Calculations on C11H6O10 (P21/c) with DD-r2SCANH yield a calculated band gap of 6.01 eV.

Calculations on Hg$_2$BeF$_6$ (C2/c, No. 15) with r2SCAN+rVV10 yield a calculated band gap of 2.20 eV.

Calculations on Zn$_2$ZrON$_2$ (R3m, No. 160) with HSE06+D3 yield a calculated band gap of 2.87 eV.

With rev-vdW-DF2, we obtain for alpha-hafnium nitride iodide a calculated band gap of 1.61 eV.

Calculations on LaAuO$_2$ (R$\bar{3}$m, No. 166) with HSE yield a calculated band gap of 3.73 eV.

With r²SCAN, we obtain for Sr$_2$PdO$_3$ (Immm, No. 71) a calculated band gap of 0.58 eV.

With r2SCAN+rVV10, we obtain for MgPt (Fm$\bar{3}$m, No. 225) a calculated band gap of 0.00 eV.

Calculations on La$_2$AlGe (Amm2, No. 38) with GGA-PBE yield a calculated band gap of 0.00 eV.

Calculations on Pr$_2$Sm$_2$O$_4$Se$_3$ (Amm2, No. 38) with HSE (remark: 4f levels left out) yield a calculated band gap of 2.23 eV.

Calculations on Nb2Mo3O14 (Cm) with HSE yield a calculated band gap of 3.12 eV.

Calculations on TbCoSn$_2$ (Cmcm, No. 63) with r²SCAN (remark: 4f levels left out) yield a calculated band gap of 0.00 eV.

With r²SCAN, we obtain for NiSi$_3$P (P$\bar{3}$m1, No. 164) a calculated band gap of 0.00 eV.

Calculations on KSb$_4$F$_{13}$ (I$\bar{4}$, No. 82) with HSE yield a calculated band gap of 6.12 eV.

With r²SCAN, we obtain for BaAcPd$_2$P$_2$ (P2$_1$, No. 4) a calculated band gap of 0.00 eV.

Calculations on AlB2-type yttrium diboride (P6/mmm, No. 191) with GGA-PBE yield a calculated band gap of 0.00 eV. Experimentally, it has a band gap of 0 eV (metallic, no gap).

Calculations on MgGaCl$_3$ (R$\bar{3}$, No. 148) with HSE yield a calculated band gap of 4.38 eV.

With GGA-PBE, we obtain for ThRu (Pm$\bar{3}$m, No. 221) a calculated band gap of 0.00 eV.

With r²SCAN, we obtain for Dy$_2$Ir$_3$Ge$_5$ (Ibam, No. 72) (remark: 4f levels left out) a calculated band gap of 0.00 eV.

With r2SCAN+rVV10, we obtain for Ag2CdCl4 (Fd-3m) a calculated band gap of 2.03 eV.

Calculations on Mg$_2$ZnO$_3$ (I4/mmm, No. 139) with HSE yield a calculated band gap of 4.31 eV.

With r2SCAN+rVV10, we obtain for AgAlSeS (P3m1, No. 156) a calculated band gap of 1.64 eV.

With HSE, we obtain for Sr$_2$Sn (Pnma, No. 62) a calculated band gap of 0.59 eV.

Calculations on HoAuPb (F-43m) with r²SCAN (remark: 4f levels left out) yield a calculated band gap of 0.00 eV.

Calculations on Ba$_4$GeAs$_4$ (P$\bar{4}$3n, No. 218) with HSE yield a calculated band gap of 1.47 eV.

Calculations on B$_4$TeSe$_3$ (Pm, No. 6) with HSE06+D3 yield a calculated band gap of 2.25 eV.

With HSE, we obtain for CsZr$_2$P$_3$ (P$\bar{3}$m1, No. 164) a calculated band gap of 0.00 eV.

Calculations on ZrGa2Ge (I4/mmm) with r²SCAN yield a calculated band gap of 0.00 eV.

Calculations on CdCl2-type anhydrous magnesium chloride with HSE yield a calculated band gap of 6.97 eV. Measurements on it find a band gap of 9.2 eV.

With r2SCAN+rVV10, we obtain for CsSrH3 (Pm-3m) a calculated band gap of 3.17 eV.

With r2SCAN+rVV10, we obtain for LuOF (lutetium oxide fluoride) (R$\bar{3}$m, No. 166) a calculated band gap of 5.12 eV.

With HSE, we obtain for Ag$_2$SeO$_4$ (silver(I) selenate) (Fd$\bar{3}$m, No. 227) a calculated band gap of 1.99 eV.

Calculations on HgInGaS$_4$ (I$\bar{4}$, No. 82) with HSE yield a calculated band gap of 2.39 eV. In experiments on HgInGaS4 (phase not stated), the band gap is 2.3 eV (hexagonal).